First-principles data

[HSE06] tetragonal CaPtCuGa2 [P4/nmm], (100) facet, 6.4 Å thick film (remark: doubtful): vacuum work function = 3.88 eV
[r2SCAN] Pt7Cu4 [P-1], (010) surface, 4.6 Å film: vacuum work function = 5.37 eV
[r2SCAN] TaMoFe4, (10-10) film, t ≈ 8 Å, outermost Fe atoms replaced with Ru (remark: doubtful): vacuum work function = 4.40 eV
[r2SCAN+rVV10] orthorhombic NbRh [Pmma], (110) facet, 6.5 Å thick film: vacuum work function = 4.00 eV
[PBEsol] orthorhombic Sr2Cu3O5 [Cmmm], (100) facet, 7.8 Å thick film: vacuum work function = 4.31 eV
[r2SCAN+rVV10] tetragonal WFePt2 [P4/mmm], (110) facet, 3.8 Å thick film: vacuum work function = 4.88 eV
[PBEsol] trigonal La3Te2S [P-3m1], (10-10) facet, 11.2 Å thick film: vacuum work function = 3.19 eV
[HISS+SOC] CaPdNiP2, (100) film, t ≈ 8 Å, outermost Ca atoms replaced with La: vacuum work function = 3.62 eV
[MVS] tetragonal CoPt2Ni [P4/mmm], (110) facet, 7.5 Å thick film: vacuum work function = 4.95 eV
[r2SCAN+SOC] Ca2PtAu [Amm2], (010) surface, 3.9 Å film: vacuum work function = 2.62 eV
[r2SCAN] orthorhombic SrPtIn [Pnma], (010) facet, 9.1 Å thick film: vacuum work function = 3.15 eV
[BLYP] tetragonal HfPdCu [I4mm], (110) facet, 9.5 Å thick film: vacuum work function = 3.53 eV
[r2SCAN] SrZn2 [P63/mmc], (10-10) surface, 15.0 Å film: vacuum work function = 2.42 eV
[r2SCAN] NiCuAl2 [Fm-3m], (110) surface, 8.2 Å film: vacuum work function = 4.79 eV
[r2SCAN] hcp Sn [P63/mmc], (11-20) surface, 10.1 Å film: vacuum work function = 4.05 eV; vs measured: Sn (β, tetragonal, I41/amd): work function = 4.38 eV (photoelectric)
[LDA] tetragonal Hf2ZrC3 [I4/mmm], (110) facet, 4.6 Å thick film (remark: doubtful): vacuum work function = 3.18 eV
[PBEsol] Co2Sb3 [R-3c], (10-11) surface, 10.5 Å film: vacuum work function = 4.59 eV
[MVS] monoclinic Ca3Ir2B [C2/c], (100) facet, 13.4 Å thick film: vacuum work function = 2.91 eV
[HSEsol] Y6P5As [C2/m], (010) surface, 11.9 Å film: vacuum work function = 3.90 eV
[HSE06] ZrMoSe4, point defect P_Se (next to 2 Mo and 1 Zr) in a sheet, 1 out of 24 (remark: doubtful: a missing or small moment may come from starting with too little spin, or none): vacuum work function = 5.48 eV
[r2SCAN] rhombohedral PdNiF2 [R-3m], (11-20) facet, 4.3 Å thick film: vacuum work function = 3.89 eV
[PBEsol] monoclinic In3AlN3P [Cm], (010) facet, 3.6 Å thick film: vacuum work function = 4.36 eV
[r2SCAN+SOC] OsO2Cl2, neutral point defect Cl_Os in a sheet, 20-atom supercell: vacuum work function = 7.23 eV
[PBEsol] In4PAs2Sb [I-42m], (100) surface, 6.1 Å film: vacuum work function = 4.97 eV